DFT results

When orthorhombic Zr2MnIr2CuAl2 in #42 is calculated with r²SCAN, the lattice constant a is 8.714 Å, the lattice constant b is 8.795 Å, the lattice constant c is 12.66 Å, the density is 10.12 g/cm³ and the mean distance to the nearest neighbour is 2.653 Å. We ran r2SCAN+D3(BJ) on TiPt2S5Se in Cm (+0.75% uniaxial strain along [100]) and found that its lattice constant a is 12.88 Å, its lattice constant b is 3.521 Å, its lattice constant c is 7.971 Å, its density is 6.424 g/cm³, its mean distance to the nearest neighbour is 2.380 Å and its shortest distance from Ti to its first shell of neighbours is 2.337 Å.